Bi at the Cu(111)/β-Si3N4(0001) coincidence interface, solute coverage 1 atom per 0.50 nm², 9:1 coincidence cell, 0° rotation, Si3N4 strained -0.3% and -0.3% / DFT (r2SCAN) (remark: not checked against measurements; an idealized interface, with no sites tried inside the Si3N4; the conductor would break within itself first; the fracture surfaces are metastable; includes a transfer of charge that parted faces wouldn't have) / surface segregation energy, substitutional solute in bulk Cu to the Si3N4 fracture surface, negative if bound -2.15 eV
Ru(0001), with a quarter layer of O in hcp hollows (2×2), Cl atom (in Cl2Si; bonded to Si, and to Ru of the surface) of reacted SiCl4 (split into Cl2Si (on O and Ru) and 2 × Cl (on Ru)), coverage 0.99 per nm² / PBEsol ΔSCF on r2SCAN+rVV10 geometries (remark: not checked against measurements; other products may be lower) / ΔBE(Cl 2p3/2) vs. Cl bonded to Si in SiCl4(g) (adsorbate-free surface work function Φ added) -2.57 eV
gas-phase reaction SiF3(NMe2) → SiHF3 + MeN=CH2 / CCSD(T)//PBE0-D3(BJ) (remark: not checked against measurements) / Δ‡H at 298 K (one step) 335.3 kJ/mol
2Al+1Ga-backed N dangling-bond trap near Si3N4 on polar-face Al0.25Ga0.75N, 1.0 Å deep in Al0.25Ga0.75N, interface 2, N-face (000-1) Al0.25Ga0.75N/Si3N4 / hybrid DFT (HSE06) (remark: one site in one model; this method failed its lab check on Si and SiC) / thermodynamic charge transition level ε(0/-1) referenced to the Al0.25Ga0.75N valence band maximum 1.44 eV / (0/-1) charge transition level below the CBM of Al0.25Ga0.75N 2.28 eV / trap energy ET − EV for the 0/-1 transition, with respect to the a-Si3N4 valence band 0.96 eV / depth of the (0/-1) defect level below the conduction band edge of amorphous Si3N4 3.48 eV
cubic BP, fluorine atom occupying a phosphorus lattice site (FP), q = +1, S = 1/2, F relaxed off-site, no electron-phonon scattering, defect density 1e20 cm⁻³ / r2SCAN + T-matrix and Boltzmann transport (remark: this method missed its lab check on dopants that give free carriers; leaves out scattering by the defect's spin or reorientation) / mean inverse phonon lifetime at 1.5 THz from defect-induced force-constant changes alone 0.35 ns⁻¹ / mean inverse phonon lifetime at 2 THz from defect-induced force-constant changes alone 1.3 ns⁻¹ / mean inverse phonon lifetime at 3 THz from defect-induced force-constant changes alone 27 ns⁻¹ / mean inverse phonon lifetime at 4 THz from defect-induced force-constant changes alone 120 ns⁻¹ / mean inverse phonon lifetime at 6 THz from defect-induced force-constant changes alone 140 ns⁻¹ / mean inverse phonon lifetime at 8 THz from defect-induced force-constant changes alone 150 ns⁻¹
amorphous Al2O3, reaction Al-O + NH3 → Al-NH2 + H-O of one molecule with one Al-O bond, at one 1.77 Å bond picked as typical, with the attacked Al bonded to 4 O, and the leaving O to 3 Al at angles of 115° and 118° to the bond, in the product / r2SCAN+rVV10 (remark: a learned potential made the glass; other bonds change too; the attacked bond doesn't fully break) / Al(attacked)–O(leaving) distance 1.95 Å / Al–N distance (attacked atom to the molecule's N) 2.07 Å / N–H distance (N from the molecule, H the transferred atom) 3.65 Å / distance between the leaving O and the transferred H 1.07 Å
reaction 21 NiSi(s) + NiCp2(g) → 11 Ni2Si(s) + 10 SiC(s) + 5 H2(g) / optB88-vdW//rev-vdW-DF2 (remark: this method missed its lab check, putting depositions too far uphill) / reaction energy from total electronic energies -5.91 eV / free energy change of the reaction at 200 °C, 1 bar of each gas -8.59 eV / free energy change of the reaction at 300 °C, 1 bar of each gas -8.95 eV / free energy change of the reaction at 400 °C, 1 bar of each gas -9.29 eV
oxidation by aqueous H2O2 of the Si–Si bond in silicon modeled as a SiH2(OH)–SiH3 cluster, with 3 extra water molecules treated explicitly, 1 mol L⁻¹ etchant, oxidation via a multistep mechanism / B3LYP-D4/C-PCM (remark: this method missed its lab check) / ΔG at 25 °C from the lower to the upper of the two points defining the ωB97M-V barrier 79.0 kJ/mol